Computed values

Crystal  Symmetry  Case  Theory  Remark  Lowest formation energy of an A_B + B_A antisite defect pair [eV]
BaGa2As2  P21/c  -  r²SCAN  -  2.51
AgInSeS  I212121  -  r2SCAN+rVV10  -  0.96
BaCu2Se2  Pnma  -  r2SCAN+rVV10  -  3.68
BaTiTeO6  P312  elements: metals  r²SCAN  -  0.31
Pd7B3  P63mc  -  r2SCAN+rVV10  another defect is cheaper  4.17
NiFe2Se4  C2/m  -  r²SCAN  -  0.02
Co3Ga2  R-3m  -  r²SCAN  -  1.07
beta-strontium disilicide  -  -  r²SCAN  -  3.93
Ti5Ge4  Pnma  -  r²SCAN  -  4.37
copper vanadium selenide (Cu3VSe4)  P-43m  elements: metals  PBEsol  -  2.61
MnPdGe  P-62m  -  r²SCAN  -  0.58
HfMnGe  P-62m  -  r²SCAN  -  2.12
SrBe2As2  I4/mmm  -  r2SCAN+rVV10  another defect is cheaper  4.78
Zr3PdC  Cmcm  -  r²SCAN  -  3.27
MoFe2 Laves phase  P63/mmc  -  r²SCAN  -  0.86
BaAgScTe3  Cmcm  -  r²SCAN  -  0.96
Y2MnCo2  Immm  -  r²SCAN  -  0.33
TaMn3  P3m1  -  r²SCAN  -  -0.18
MgNiAl4  Cmcm  elements: metals  r²SCAN  -  0.66
LaAl2Si2  P-3m1  -  r²SCAN  -  1.44
W2AlSi3  P4mm  -  r²SCAN  -  0.03
Sc2SnTe  Cmcm  elements: metals  r2SCAN+rVV10  -  0.84
chalcopyrite CuAlS2  I-42d  -  HSE06  -  1.57
ScInTe3  P3m1  elements: metals  r2SCAN+rVV10  -  1.23